Simulation summary

With mBJ, we obtain for SnGe4SiN8 (space group Pm) (+1.8% shear strain between [100] and [010]) (remark: doubtful) a hole mass (harmonic mean over directions) of 8.820 m_e.
Calculations on Hg2 S7 Zn5 (space group I-4m2) (-2% biaxial strain parallel to (001)) with r2SCAN yield a hole mass (harmonic mean over directions) of 0.421 m_e, an energy relative to the unstrained cell of 4.186 meV/atom and a mean in-plane stress, positive in tension of -1.611 GPa.